Calculated properties

According to r2SCAN+rVV10, the reaction O-Hf(NMe2)3* + H2O → O-Hf(NMe2)2(OH)* + HNMe2 (co-reactant's ligand exchange; following O-H* + Hf(NMe2)4 → O-Hf(NMe2)3* + HNMe2; the grafted Hf is bonded to two O of the surface) on hydroxylated m-HfO₂(1̄11) (2.3 terminal OH nm⁻², 2.3 bridging OH nm⁻²) (1.31 nm² cell) has a length of the new Hf-O bond in the product of 1.94 Å.
According to r2SCAN+rVV10, the reaction O-HfCl2(OH)* + H2O → O-HfCl(OH)2* + HCl (co-reactant's ligand exchange; following O-H* + HfCl4 → O-HfCl3* + HCl and then O-HfCl3* + H2O → O-HfCl2(OH)* + HCl; the grafted Hf is bonded to one O and one OH of the surface) on α-cristobalite SiO₂(101) with single silanols (one OH per surface Si) at 4.9 per nm² (1.63 nm² cell) has a length of the new Hf-O bond in the product of 1.89 Å.